{"formula": "amorphous WO3 with 4.1 OH per nm² (a model of tungsten's native oxide)", "case": "reaction O-H* + RuO4 → O* and (RuO4·H)*, 1.46 nm² cell", "xc": "optB88-vdW//r2SCAN+rVV10", "remark": "r2SCAN+rVV10 missed its lab check on barriers; one patch of a glass that a learned potential made", "E_a from the adsorbed state [eV]": 1.25, "apparent activation energy relative to the separated reactants [eV]": 0.56}
{"formula": "Si(100)-(2×1), with one H on each dimer atom", "case": "etch step (*Si)2(*SiH)SiH + HCl(g) → (*Si)2SiHCl + *SiH2 (HCl breaking the Si-Si dimer bond; biaxially strained by -2%), 1.14 nm² cell", "xc": "HSE06-D3(BJ)//r2SCAN+rVV10", "remark": "r2SCAN+rVV10 missed its lab check on barriers", "energy barrier from the adsorbed reactants to the transition state [eV]": 1.47, "E_TS (relative to separated reactants) [eV]": 1.29, "activation energy of the reverse reaction [eV]": 2.17, "overall activation energy (maximum energy increase from any state to any subsequent state) [eV]": 1.47}
{"formula": "clean Si(001)-2×1, strained by −3.0% in its plane", "case": "reaction Te (adatom) + Si (top layer) → Te (top layer) + Si (adatom) (an adatom's exchange into the top layer), 2.22 nm² cell", "xc": "r2SCAN+rVV10", "remark": "not checked against measurements", "activation energy barrier (E_a) [eV]": 1.82, "reverse reaction barrier [eV]": 0.81}
{"formula": "β-ZrF4(100)", "case": "ligand transfer F* + TiCl4 → Cl* + TiFCl3, which hands Cl to a top Zr atom (originally bonded to 6 F), 1.54 nm² cell", "xc": "rev-vdW-DF2//r2SCAN+rVV10", "remark": "r2SCAN+rVV10 missed its lab check on barriers; a higher saddle may lie on the way; a lower path may exist; the saddle may be that of another motion", "intrinsic activation energy (relative to the adsorbed reactant) [eV]": 0.37, "E_TS relative to the separated reactants [eV]": -0.17, "transition-state energy relative to the adsorbed products [eV]": 0.06, "effective barrier including desorption, defined as the largest rise from any state to a later state [eV]": 0.61}
{"formula": "InP(110) surface, no adsorbates or surface termination groups", "case": "reaction Hf(NMe2)4 → Hf(NMe2)3* + NMe2* (dissociative adsorption), in-plane supercell area 1.47 nm²", "xc": "RPBE//r2SCAN+rVV10", "remark": "r2SCAN+rVV10 missed its lab check on barriers; a lower path may exist; the saddle may be that of another motion", "activation barrier from the adsorbed state [eV]": 0.74, "TS energy vs. separated reactants [eV]": 1.24, "reverse reaction barrier [eV]": -0.01, "overall activation energy, largest rise from any state to a later one [eV]": 1.25}
{"formula": "non-crystalline InGaZnO₄", "case": "reaction Ga-O + H2 → Ga-H + H-O of one molecule with one Ga-O bond, at the bond giving the lowest saddle point located", "xc": "rev-vdW-DF2 on r2SCAN+rVV10 geometries", "remark": "barely checked against measurements; a learned potential made the glass; probably about 0.2 eV too low, to judge by coupled cluster on molecules; the search is unsure in glasses with a metal; reducing the cations instead may be far more favourable; the attacked bond doesn't fully break; includes the molecule's move from another atom, where it may react more easily", "activation energy E_a from the lowest-energy pre-reaction state at the bond [eV]": 0.10}
{"formula": "α-cristobalite SiO₂(101) at a hydroxyl coverage of 4.9 nm⁻² (one OH per silanol Si)", "case": "reaction O-Si(OEt)3* + H → O-Si(OEt)2(OCHMe)* + H2 (hydrogen abstraction by a radical; following O-H* + Si(OEt)4 → O-Si(OEt)3* + EtOH; the grafted Si is bonded to one O of the surface), A_cell = 1.63 nm²", "xc": "r2SCAN+rVV10", "remark": "not checked against measurements", "E_a (from the adsorbed state) [eV]": 0.08, "energy of the transition state with respect to the infinitely separated reactants [eV]": 0.06, "reverse energy barrier from the product state before desorption [eV]": 0.47, "overall barrier for reaction and desorption, taken as the largest uphill energy difference from any earlier to any later state [eV]": 0.08}
{"formula": "clean AlN(11-20)", "case": "reaction In(CH3)3(g) → In(CH3)2* + CH3* (dissociative adsorption; In(CH3)2 goes to the N atom and CH3 to the Al atom) at two bonded surface atoms (bare Al and bare N), 1.07 nm² cell", "xc": "HSE06-D3(BJ)//r2SCAN+rVV10", "remark": "r2SCAN+rVV10 missed its lab check on barriers; a lower path may exist; the saddle covers only part of the step", "activation barrier from the adsorbed state [eV]": 0.36, "TS energy vs. separated reactants [eV]": -2.16}
{"formula": "ScF3(100) at its fivefold site", "case": "ligand transfer F* + Hacac → acac* + HF, which hands acac to a top Sc atom (originally bonded to 5 F), 1.62 nm² cell", "xc": "ωB97M-V//r2SCAN+rVV10", "remark": "r2SCAN+rVV10 missed its lab check on barriers; a higher saddle may lie on the way; a lower path may exist", "intrinsic activation energy (relative to the adsorbed reactant) [eV]": 1.01, "E_TS relative to the separated reactants [eV]": -0.93, "transition-state energy relative to the adsorbed products [eV]": 0.95, "effective barrier including desorption, defined as the largest rise from any state to a later state [eV]": 1.01}
{"formula": "clean Co(0001)", "case": "reaction MoOF4 → MoF4* + O*, in-plane cell area 0.84 nm²", "xc": "RPBE//r2SCAN+rVV10", "remark": "r2SCAN+rVV10 missed its lab check on barriers; a higher saddle may lie on the way; a lower path may exist; a structure isn't fully relaxed; the adsorbed molecule has a nearly broken bond", "E_a from the adsorbed state [eV]": 0.67}
{"formula": "hydroxylated α-Al₂O₃(0001) with 15.3 bridging OH/nm²", "case": "reaction O-AlEt2* + H2O → O-AlEt(OH)* + C2H6 (co-reactant's ligand exchange; following O-H* + AlEt3 → O-AlEt2* + C2H6; the grafted Al is bonded to one O and one OH of the surface), in-plane supercell area 1.37 nm²", "xc": "RPBE//r2SCAN+rVV10", "remark": "r2SCAN+rVV10 missed its lab check on barriers", "activation barrier from the adsorbed state [eV]": 1.02, "TS energy vs. separated reactants [eV]": 0.75, "energy barrier of the reverse surface reaction, from adsorbed products [eV]": 2.48}
{"formula": "clean Si(001)-2×1", "case": "reaction P (second layer) + Si (top layer) → P (top layer) + Si (second layer) (direct exchange between the top two layers; the two bonded atoms swap places directly, with no adatom or vacancy to help), 2.36 nm² cell", "xc": "rev-vdW-DF2//r2SCAN+rVV10", "remark": "not checked against measurements; a bare dimer is flat rather than buckled in some state; its electronic state is in doubt", "activation energy barrier (E_a) [eV]": 1.32}
{"formula": "disordered RuO₂ layer on Ru(0001), with 3.8 OH per nm² (a model of ruthenium's native oxide)", "case": "reaction BuPO3H2 → O2P(OH)Bu* + H* (by O-H scission; BuPO3H2 = butylphosphonic acid), in-plane cell area 1.57 nm²", "xc": "RPBE//r2SCAN+rVV10", "remark": "r2SCAN+rVV10 missed its lab check on barriers; a lower path may exist; a lower, reacted state exists; a structure isn't fully relaxed; its electronic state is in doubt; one patch of a glass that a learned potential made", "E_a from the adsorbed state [eV]": 0.68}
{"formula": "clean (100)-oriented TiN surface", "case": "reaction benzaldehyde → C7H5O* + H* (by C-H scission, on the surface's metal atoms), in-plane cell area 1.16 nm²", "xc": "optB88-vdW//r2SCAN+rVV10", "remark": "r2SCAN+rVV10 missed its lab check on barriers", "E_a from the adsorbed state [eV]": 1.83, "apparent activation energy relative to the separated reactants [eV]": -0.23}
{"formula": "a-MoO₃ surface (4.1 OH nm⁻²) representing the native oxide of molybdenum", "case": "reaction O-H* + Hf(NMe2)4 → O-Hf(NMe2)3* + HNMe2 (Hf(NMe2)4 = tetrakis(dimethylamido)hafnium) at a full inhibitor layer of acetic acid (bound by AcOH + OH* → C2H3O2* + H2O; 4.1 per nm²), less one molecule per cell,, in-plane cell area 1.46 nm²", "xc": "optB88-vdW//r2SCAN+rVV10", "remark": "not checked against measurements; a structure isn't fully relaxed; from a constrained structure, not a true saddle; its electronic state is in doubt; one patch of a glass that a learned potential made; the reference layer relaxed to a lower form; the true top may be higher", "E_a from the adsorbed state [eV]": 0.14}
{"formula": "Cu2O(100) with 5.6 bridging OH per nm² (a model of copper's native oxide), carrying the product of O-H* + RuO4 → O-RuO3(OH)*", "case": "reaction RuO3(OH)* + H2 → RuHO2(OH)2*, 1.43 nm² cell", "xc": "r2SCAN+rVV10", "remark": "not checked against measurements; a spin crossing wasn't calculated; the precursor's own reaction is doubtful", "E_a from the adsorbed state [eV]": 1.45, "apparent activation energy relative to the separated reactants [eV]": 1.35}
{"formula": "otherwise H-covered Si(001)-2×1", "case": "reaction Ge2H6(g) → GeH3* + GeH3* (dissociative adsorption) at neighbouring atoms of two dimers in one row (bare Ge and bare Ge), 2.36 nm² cell", "xc": "rev-vdW-DF2//r2SCAN+rVV10", "remark": "r2SCAN+rVV10 missed its lab check on barriers", "activation barrier from the adsorbed state [eV]": 0.55, "TS energy vs. separated reactants [eV]": -0.07, "reverse reaction barrier [eV]": 2.23, "overall activation energy, largest rise from any state to a later one [eV]": 0.55}
{"formula": "clean Mo(110)", "case": "reaction Ru(C6H6)(chd) → C12H13Ru* + H* (by C-H scission; Ru(C6H6)(chd) = (benzene)(1,3-cyclohexadiene)ruthenium), in-plane cell area 1.12 nm²", "xc": "r2SCAN+rVV10", "remark": "this method missed its lab check on barriers; crowded by its periodic images; the adsorbed molecule has a nearly broken bond", "E_a from the adsorbed state [eV]": 1.46}
{"formula": "Ge(100)-(2×1), with one H on each dimer atom", "case": "etch step (*Ge)2(*GeH)GeH + HF(g) → (*Ge)(*GeH)GeHF + *GeH (HF breaking the Ge-Ge back bond), 1.28 nm² cell", "xc": "rev-vdW-DF2//r2SCAN+rVV10", "remark": "r2SCAN+rVV10 missed its lab check on barriers", "energy barrier from the adsorbed reactants to the transition state [eV]": 1.58, "E_TS (relative to separated reactants) [eV]": 1.37, "activation energy of the reverse reaction [eV]": 0.97}
{"formula": "m-ZrO₂(1̄11) hydroxylated with 4.5 bridging OH nm⁻²", "case": "reaction C3H9OSi* + H2O → C3H10OSi + OH* at a full inhibitor layer of (dimethylamino)trimethylsilane (bound by SiMe3(NMe2) + H* → SiC3H9* + C2H7N; 3.0 per nm²), in-plane cell area 1.33 nm²", "xc": "ωB97M-V//r2SCAN+rVV10", "remark": "r2SCAN+rVV10 missed its lab check on layers' densities and losses; a higher saddle may lie on the way", "E_a from the adsorbed state [eV]": 1.04, "apparent activation energy relative to the separated reactants [eV]": 0.12}
{"formula": "amorphous HfO₂ (6.7 F nm⁻²)", "case": "etch step *HfF5 + *O + HF(g) + HF(g) → *HfF5-F + *O-H + HF(g) (HF splitting its H-F bond over HfF5 and O, with a second HF as the proton's relay), at a site where one Hf atom starts bonded to F at 1.89, F at 2.06, F at 2.09, F at 2.15, F at 2.16, O at 1.96 Å, 1.19 nm² cell", "xc": "HSE06-D3(BJ)//r2SCAN+rVV10", "remark": "not checked against measurements; one patch of a glass that a learned potential made; one site of one small amorphous model; the barrier may be largely the molecule's release from another site; the surface is metastable, as it has a lower form", "intrinsic activation energy (relative to the adsorbed reactant) [eV]": 0.50, "E_TS relative to the separated reactants [eV]": -0.81, "energy barrier of the back reaction from an intermediate [eV]": 0.56}
{"formula": "clean Cu(111)", "case": "reaction Ru(EtCp)2 → C14H17Ru* + H* (by C-H scission; Ru(EtCp)2 = bis(ethylcyclopentadienyl)ruthenium), in-plane cell area 0.88 nm²", "xc": "r2SCAN+rVV10", "remark": "this method missed its lab check on barriers; crowded by its periodic images", "E_a from the adsorbed state [eV]": 1.07, "apparent activation energy relative to the separated reactants [eV]": -0.04}
{"formula": "bare β-Ga2O3(010)", "case": "reaction Hf(NMe2)4 → Hf(NMe2)3* + NMe2* (dissociative adsorption), 1.37 nm² cell", "xc": "HSE06-D3(BJ)//r2SCAN+rVV10", "remark": "r2SCAN+rVV10 missed its lab check on barriers; a lower path may exist; the saddle may be that of another motion", "activation barrier from the adsorbed state [eV]": 0.27, "TS energy vs. separated reactants [eV]": -4.80, "reverse reaction barrier [eV]": 1.82}
{"formula": "amorphous Si₂N₂O surface bearing 1.7 NH₂ groups, 3.4 OH groups and 3.4 NH groups per square nanometer", "case": "etch step (*NH)2(*O)SiF + HF(g) → (*NH)(*O)SiF2 + *NH2 (HF breaking the Si-N back bond), reactant geometry at the Si center: r(Si-F) = 1.59 Å, r(Si-O) = 1.64 Å, r(Si-N) = 1.69, 1.71 Å, the 1.71 Å bond dissociates, in-plane cell area 1.18 nm²", "xc": "HSE06-D3(BJ)//r2SCAN+rVV10", "remark": "r2SCAN+rVV10 missed its lab check on barriers; its edge-sharing tetrahedra may be unusually reactive; one patch of a glass that a learned potential made; one site of one small amorphous model; the surface is metastable, as it has a lower form", "energy barrier from the adsorbed reactants to the transition state [eV]": 1.01, "E_TS (relative to separated reactants) [eV]": 0.41, "activation energy of the reverse reaction [eV]": 1.53}
{"formula": "amorphous Si3N4 with 4.3 NH2 and 4.3 NH per nm²", "case": "reaction [C2H3O2]* + Hf(OtBu)4 → OtBu* + [C2H3O2]Hf(OtBu)3 (Hf(OtBu)4 = tetrakis(tert-butoxo)hafnium) at a full inhibitor layer of acetic acid (bound by AcOH + NH2* → C2H3O2* + NH3; 4.3 per nm²), 1.16 nm² cell", "xc": "rev-vdW-DF2//r2SCAN+rVV10", "remark": "not checked against measurements; a higher saddle may lie on the way; crowded by its periodic images; from a constrained structure, not a true saddle; its edge-sharing tetrahedra may be unusually reactive; one patch of a glass that a learned potential made; the slab has a lower form", "E_a from the adsorbed state [eV]": 2.80}
{"formula": "H-covered GaN(0001) surface", "case": "reaction GaCl(g) + H* → GaHCl* (insertion in a surface bond) at a surface Ga atom, H coverage of 3/4 monolayer, surface supercell of 1.05 nm²", "xc": "rev-vdW-DF2//r2SCAN+rVV10", "remark": "not checked against measurements", "activation barrier from the adsorbed state [eV]": 1.94, "TS energy vs. separated reactants [eV]": 0.34, "reverse reaction barrier [eV]": 1.72}
{"formula": "CaF₂ (111)", "case": "ligand transfer F* + BCl3 → Cl* + BFCl2, which hands Cl to a top Ca atom (originally bonded to 7 F), 1.52 nm² slab cell", "xc": "RPBE//r2SCAN+rVV10", "remark": "r2SCAN+rVV10 missed its lab check on barriers; a lower path may exist; the saddle may be that of another motion", "intrinsic activation energy (relative to the adsorbed reactant) [eV]": 0.18, "E_TS relative to the separated reactants [eV]": 0.03, "transition-state energy relative to the adsorbed products [eV]": 0.33, "effective barrier including desorption, defined as the largest rise from any state to a later state [eV]": 0.18}
{"formula": "fluorinated anatase TiO2(101), with 5.2 terminal F and 5.2 bridging F per nm²", "case": "etch step *TiF2 + *O + HF(g) + HF(g) → *TiF2-F + *O-H + HF(g) (HF splitting its H-F bond over TiF2 and O, with a second HF as the proton's relay), A_cell = 1.16 nm²", "xc": "HSE06-D3(BJ)//r2SCAN+rVV10", "remark": "not checked against measurements", "energy barrier from the adsorbed reactants to the transition state [eV]": 1.47, "E_TS (relative to separated reactants) [eV]": 0.90, "backward activation energy E_a,b (adsorbed products as reference) [eV]": 0.47}
{"formula": "OH-covered wurtzite CoO(0001) (5.7 bridging OH/nm²) as a model for the native oxide on Co", "case": "reaction aniline → NHPh* + H* (by N-H scission), in-plane cell area 1.40 nm²", "xc": "optB88-vdW//r2SCAN+rVV10", "remark": "r2SCAN+rVV10 missed its lab check on barriers; a lower path may exist; includes a rearrangement of the surface; this method nearly closes the oxide's gap", "E_a from the adsorbed state [eV]": 0.88}
{"formula": "otherwise clean Al0.5Ga0.5N(10-10)", "case": "reaction NH3(g) + CH3* → NH2* + CH4(g) (exchange with a surface group; the molecule's H atom bonds to the surface group's C atom, and the rest of the molecule stays on the surface) at a surface Ga atom, a neighbouring N bears H, 1.27 nm² cell", "xc": "rev-vdW-DF2//r2SCAN+rVV10", "remark": "not checked against measurements; a higher saddle may lie on the way; one random arrangement of the alloy; the barrier may be largely the molecule's release from another site; the saddle covers only a later part of the step", "activation barrier from the adsorbed state [eV]": 1.41, "TS energy vs. separated reactants [eV]": -0.05, "energy barrier of the reverse surface reaction, from adsorbed products [eV]": 0.58}
{"formula": "clean C54-TiSi₂(001)", "case": "reaction Ru(dmbd)(CO)3 → Ru(dmbd)(CO)2* + CO* (Ru(dmbd)(CO)3 = tricarbonyl(2,3-dimethylbutadiene)ruthenium), in-plane cell area 1.57 nm²", "xc": "rev-vdW-DF2//r2SCAN+rVV10", "remark": "r2SCAN+rVV10 missed its lab check on barriers; other bonds change too; the slab has a lower form", "E_a from the adsorbed state [eV]": 0.46, "apparent activation energy relative to the separated reactants [eV]": -2.45}
{"formula": "HfF₄(100) with one added HfF₄ unit", "case": "ligand transfer F* + Si(CH3)4 → CH3* + SiF(CH3)3, which hands CH3 to the added Hf atom (originally bonded to 6 F), 1.52 nm² slab cell", "xc": "r2SCAN+rVV10", "remark": "this method missed its lab check on barriers", "intrinsic activation energy (relative to the adsorbed reactant) [eV]": 1.47, "E_TS relative to the separated reactants [eV]": 1.01, "transition-state energy relative to the adsorbed products [eV]": 1.29, "effective barrier including desorption, defined as the largest rise from any state to a later state [eV]": 1.47}